| formula | case | functional | remark | ²H C_Q [MHz] | EFG asymmetry parameter η |
|---|---|---|---|---|---|
| InGaZnO₄ in the amorphous phase | H atom (of a hydroxyl; nearest O at 0.984 and 1.85 Å; its O has Ga at 1.89 Å (which has 4 O), Zn at 2.03 Å (4 O)) at interstitial H (charge +1; as a hydroxyl; nearest metals Ga at 2.3 Å, Ga at 2.4 Å, Zn at 2.6 Å, Zn at 2.6 Å and Ga at 2.9 Å) | r2SCAN | such values missed their lab check, which had only other elements; a learned potential made the glass | 0.235 | 0.08 |
| a-In–Ga–Zn–O with cation ratio In:Ga:Zn = 2:1:1 | H atom (of a hydroxyl; nearest O at 0.968 and 2.11 Å; its O has Zn at 1.96 Å (which has 4 O), In at 2.22 Å (6 O)) at interstitial H (charge -1; as a hydroxyl; nearest metals Zn at 2.4 Å, Ga at 2.9 Å, In at 2.9 Å, In at 2.9 Å and In at 3.0 Å) | LAK on r²SCAN geometries | such values missed their lab check, which had only other elements; a learned potential made the glass; it may ionize in a larger cell; metals trap two of the electrons, and in HSE06 such forms are almost never as stable as charge +1 | 0.292 | 0.04 |